Simulation summary

* single Al adatom on 1L-WSe2, unreacted with the surface: rev-vdW-DF2 (remark: the same calculation in r2SCAN+rVV10 missed its lab check) energy released on adsorbing a free atom from vacuum (positive if exothermic) 1.07 eV
* the reaction C2H5* → CH3* + CH2* on Mo(111): harmonic transition-state theory on rev-vdW-DF2 (remark: this method missed its lab check on barriers) log₁₀ of the forward rate constant kf (s⁻¹) at 200 °C 2.3, log₁₀ of the forward rate constant kf (s⁻¹) at 300 °C 4.2, log₁₀ of the forward rate constant kf (s⁻¹) at 400 °C 5.6, log10 of the reverse rate constant in s⁻¹ at 300 °C, per site at unit coverages 2.2
* amorphous SiO2 with 4.1 OH per nm², reaction [C4H9O3P]H* + Hf(MeCp)2Me(OMe) → [C4H9O3P]Hf(MeCp)2(OMe)* + CH4 (Hf(MeCp)2Me(OMe) = methoxo(methyl)bis(methylcyclopentadienyl)hafnium) at a full inhibitor layer of butylphosphonic acid (bound by BuPO3H2 + OH* → PC4H10O3* + H2O; 3.4 per nm²), 1.45 nm² cell: optB88-vdW//r2SCAN+rVV10 (remark: not checked against measurements; a spectator ligand has slipped on or left its metal; one patch of a glass that a learned potential made; the separated products may be too high; the slab has a lower form) overall energy change of reaction from isolated reactants to isolated products -1.58 eV
* SiH2 adsorbed on bare CoSi2(111), ending in a Si-Co-Si trilayer, coverage 0.91 per nm², intact: RPBE (remark: not checked against measurements) binding energy to the surface (negative if bound) -3.08 eV